At the DFT (r2SCAN) level, hexagonal Ca6Pd2Si [P-62m, #189] shows an ε″ (interband, 0.5 eV) of 37, an ε″ (interband, 0.75 eV) of 21, an ε″ (interband, 1 eV) of 16, an ε″ (interband, 1.25 eV) of 21, an ε″ (interband, 1.5 eV) of 13 and an ε″ (interband, 2 eV) of 13.
At the DFT (r2SCAN) level, monoclinic ScRuGa2 [P21/m, #11] shows an ε″ (interband, 0.5 eV) of 30, an ε″ (interband, 0.75 eV) of 29, an ε″ (interband, 1 eV) of 32, an ε″ (interband, 1.25 eV) of 26, an ε″ (interband, 1.5 eV) of 23 and an ε″ (interband, 2 eV) of 22.
At the r2SCAN+rVV10 level, Sr3InN [Pm-3m] shows an ε″ (interband, 3 eV) of 6.4 and an ε″ (interband, 5 eV) of 5.2.
According to DFT (r2SCAN), tetragonal La2Cu4ZnGe3 [P-4m2, #115] has an ε″ (interband, 0.5 eV) of 77, an ε″ (interband, 0.75 eV) of 38, an ε″ (interband, 1 eV) of 25, an ε″ (interband, 1.25 eV) of 19, an ε″ (interband, 1.5 eV) of 14 and an ε″ (interband, 2 eV) of 14.
According to DFT (r2SCAN), rhombohedral NiPt2Cu [R-3m, #166] has an ε″ (interband, 0.5 eV) of 78, an ε″ (interband, 0.75 eV) of 53, an ε″ (interband, 1 eV) of 39, an ε″ (interband, 1.25 eV) of 32, an ε″ (interband, 1.5 eV) of 23 and an ε″ (interband, 2 eV) of 19.
At the DFT (r2SCAN) level, Y2Cu2Ga3 [C2/m] shows an ε″ (interband, 3 eV) of 13 and an ε″ (interband, 5 eV) of 8.4.
At the r2SCAN+rVV10 level, monoclinic Ni3PdSe8 [C2/m, #12] shows an ε″ (interband, 0.5 eV) of 12, an ε″ (interband, 0.75 eV) of 15, an ε″ (interband, 1 eV) of 27, an ε″ (interband, 1.25 eV) of 28, an ε″ (interband, 1.5 eV) of 28 and an ε″ (interband, 2 eV) of 21.
According to DFT (r2SCAN), tetragonal LaZn2Sn2 [I4/mmm, #139] has an ε″ (interband, 3 eV) of 19 and an ε″ (interband, 5 eV) of 6.3.
According to DFT (r2SCAN), monoclinic Sc6PdAs2Se3 [C2/m, #12] has an ε″ (interband, 3 eV) of 7.8 and an ε″ (interband, 5 eV) of 9.5.
According to DFT (r2SCAN), orthorhombic La3Au2Zn3 [Cmcm, #63] has an ε″ (interband, 3 eV) of 7.2 and an ε″ (interband, 5 eV) of 7.4.
At the DFT (r2SCAN) level, cubic BaYRh4 [F-43m, #216] shows an ε″ (interband, 3 eV) of 17 and an ε″ (interband, 5 eV) of 7.5.
At the DFT (r2SCAN) level, orthorhombic Pd6PtGa2 [Fmmm, #69] shows an ε″ (interband, 0.5 eV) of 53, an ε″ (interband, 0.75 eV) of 44, an ε″ (interband, 1 eV) of 38, an ε″ (interband, 1.25 eV) of 30, an ε″ (interband, 1.5 eV) of 24 and an ε″ (interband, 2 eV) of 16.
At the DFT (r2SCAN) level, tetragonal MgCo2Si [P4/mmm, #123] shows an ε″ (interband, 3 eV) of 9.7 and an ε″ (interband, 5 eV) of 8.1.
At the DFT (r2SCAN) level, LaNiIn4 [Cmcm] shows an ε″ (interband, 0.5 eV) of 81, an ε″ (interband, 0.75 eV) of 51, an ε″ (interband, 1 eV) of 41, an ε″ (interband, 1.25 eV) of 35, an ε″ (interband, 1.5 eV) of 32 and an ε″ (interband, 2 eV) of 22.
At the DFT (r2SCAN) level, trigonal Sc2PtAuGe2 [P3m1, #156] shows an ε″ (interband, 0.5 eV) of 12, an ε″ (interband, 0.75 eV) of 20, an ε″ (interband, 1 eV) of 11, an ε″ (interband, 1.25 eV) of 9.0, an ε″ (interband, 1.5 eV) of 11 and an ε″ (interband, 2 eV) of 22.
According to DFT (r2SCAN), In2Sn [I4/mmm] has an ε″ (interband, 3 eV) of 5.3 and an ε″ (interband, 5 eV) of 1.2.
At the DFT (r2SCAN) level, Y2PdGe3 [Pmm2] shows an ε″ (interband, 3 eV) of 13 and an ε″ (interband, 5 eV) of 8.5.
At the DFT (r2SCAN) level, orthorhombic MgRh3Sn2 [Cmmm, #65] shows an ε″ (interband, 0.5 eV) of 46, an ε″ (interband, 0.75 eV) of 23, an ε″ (interband, 1 eV) of 20, an ε″ (interband, 1.25 eV) of 19, an ε″ (interband, 1.5 eV) of 16 and an ε″ (interband, 2 eV) of 14.
At the DFT (r2SCAN) level, hexagonal LaAuIn [P-62m, #189] shows an ε″ (interband, 0.5 eV) of 22, an ε″ (interband, 0.75 eV) of 37, an ε″ (interband, 1 eV) of 41, an ε″ (interband, 1.25 eV) of 45, an ε″ (interband, 1.5 eV) of 27 and an ε″ (interband, 2 eV) of 24.
According to DFT (r2SCAN), monoclinic Ca2Os2Ge2C [C2/m, #12] has an ε″ (interband, 3 eV) of 14 and an ε″ (interband, 5 eV) of 7.8.
According to DFT (r2SCAN), orthorhombic La3Pd2Pt2Ge4 [Immm, #71] has an ε″ (interband, 0.5 eV) of 57, an ε″ (interband, 0.75 eV) of 39, an ε″ (interband, 1 eV) of 28, an ε″ (interband, 1.25 eV) of 18, an ε″ (interband, 1.5 eV) of 14 and an ε″ (interband, 2 eV) of 9.5.
At the DFT (r2SCAN) level, monoclinic Cu4Al [P21/m, #11] shows an ε″ (interband, 3 eV) of 6.2 and an ε″ (interband, 5 eV) of 6.7.
At the DFT (r2SCAN) level, Y3Ni4Ga2 [C2/m] shows an ε″ (interband, 0.5 eV) of 88, an ε″ (interband, 0.75 eV) of 52, an ε″ (interband, 1 eV) of 31, an ε″ (interband, 1.25 eV) of 22, an ε″ (interband, 1.5 eV) of 19 and an ε″ (interband, 2 eV) of 17.
According to DFT (r2SCAN), orthorhombic Sr3Mg4In4 [Immm, #71] has an ε″ (interband, 0.5 eV) of 47, an ε″ (interband, 0.75 eV) of 28, an ε″ (interband, 1 eV) of 20, an ε″ (interband, 1.25 eV) of 13, an ε″ (interband, 1.5 eV) of 20 and an ε″ (interband, 2 eV) of 29.